Simulation summary

[optB88-vdW] BaPbCl4 (P4/mmm, no. 123), (1 0 1) facet, thickness t = 12.2 Å: CBM depth below vacuum = 3.71 eV
[LDA] ordered Ga0.6Al0.4P (Imm2, no. 44), (1 0 0) facet, thickness t = 7.7 Å: CBM depth below vacuum = 4.27 eV
[r²SCAN+D4] RbLaS2 (R-3m, no. 166), (11-20) facet, thickness t = 4.3 Å: CBM depth below vacuum = 1.55 eV
[HSE] Mg2HgZnSe4 (I-42m), (100) surface, 11.9 Å film: CBM depth below vacuum = 3.88 eV